ordered In<sub>0.5</sub>Ga<sub>0.5</sub>S<sub>0.25</sub>Se<sub>0.75</sub> (Pm), ε<sub>biax</sub> = -3% in the (001) plane, all other strains zero by DFT (LDA) -> computed energy band gap 0.94 eV